{"compound": "gaseous MoMeF4", "system": "name: tetrafluoro(methyl)molybdenum", "method": "ωB97X-D3(BJ)", "Mo–C separation [Å]": 2.052, "distance from the Mo centre to the nearest ligand F atom [Å]": 1.808, "longest Mo–F distance from the central atom to a ligand [Å]": 1.881, "smallest C–Mo–F bond angle [deg]": 89, "θ_max(C–Mo–F) [deg]": 111, "minimum F-Mo-F angle [deg]": 90}